Nb2S3Te, ultrathin sheet by GAM (remark: doubtful) -> workfunction 5.71 eV
rhombohedral LaLuAl2O6 (R32) by DFT-LDA -> atomic volume 10.2 Å^3/atom